Simulation summary

* *MoOCl2 → *MoCl2 + *O over Mo(111): rev-vdW-DF2 (remark: this method missed its lab check) barrier height from the adsorbed reactant to the transition state 0.66 eV
* Rh(CH3)F5* → RhF5* + CH3* on Rh(111): optB88-vdW//rev-vdW-DF2 (remark: the same calculation in rev-vdW-DF2 missed its lab check; a much lower path may exist) barrier height from the adsorbed reactant to the transition state 1.35 eV
* *CH3NHCHC → *CH2NHCHC + *H over Ni(111): rev-vdW-DF2 (remark: this method missed its lab check) barrier height from the adsorbed reactant to the transition state 0.76 eV
* the reaction CHCHCCH* → CHCCHC* + H* on Ru(10-11): rev-vdW-DF2 (remark: this method missed its lab check) barrier height from the adsorbed reactant to the transition state 0.49 eV
* *CH3O → *HCHO + *H over Cu(111): rev-vdW-DF2 (remark: this method missed its lab check) barrier height from the adsorbed reactant to the transition state 1.28 eV
* CH3N(CH2)CH2CH2N(CH3)CH3* dissociation to CH3N(CH)CH2CH2N(CH3)CH3* + H* on the CoAl(110) surface exposing both Al and Co: RPBE//rev-vdW-DF2 barrier height from the adsorbed reactant to the transition state 0.29 eV
* reaction IrO(MeCp)* → Ir(MeCp)* + O* on Ir(211): RPBE//rev-vdW-DF2 barrier height from the adsorbed reactant to the transition state 0.41 eV
* reaction Ni(CH2CHCH2)* → Ni* + CH2CHCH2* on Ni-terminated δ-Ni2Si(100) (axes b < a < c): optB88-vdW//rev-vdW-DF2 (remark: the same calculation in rev-vdW-DF2 missed its lab check; the saddle has no imaginary mode on a rigid slab) barrier height from the adsorbed reactant to the transition state 0.20 eV
* the reaction SiCl3I* → SiCl3* + I* on Si-terminated tetragonal MoSi2(112): RPBE//rev-vdW-DF2 (remark: the reactant is unbound in this method, so this means little) barrier height from the adsorbed reactant to the transition state 0.62 eV
* reaction Pt(MeCp)* → Pt* + (MeCp)* on Si-terminated PtSi(011) (axes b < a < c): optB88-vdW//rev-vdW-DF2 (remark: the same calculation in rev-vdW-DF2 missed its lab check; the saddle is mainly another motion than the bond's breaking) barrier height from the adsorbed reactant to the transition state 0.59 eV
* dissociation of adsorbed CH3CO into CH3C* and O* on Al-terminated RuAl(100): r2SCAN+rVV10//rev-vdW-DF2 (remark: the same calculation in rev-vdW-DF2 missed its lab check) barrier height from the adsorbed reactant to the transition state 0.79 eV
* the reaction SiCl2I2* → SiClI2* + Cl* on Si/Ti-terminated C54-TiSi2(131) (axes a < b < c): rev-vdW-DF2 (remark: this method missed its lab check; an adsorbate has partly split; it probably has a faster way to split) barrier height from the adsorbed reactant to the transition state 0.01 eV
* Mo(NH)F5* → MoNF5* + H* on the Mo/N-terminated β-Mo2N(001) surface: rev-vdW-DF2 (remark: this method missed its lab check) barrier height from the adsorbed reactant to the transition state 0.73 eV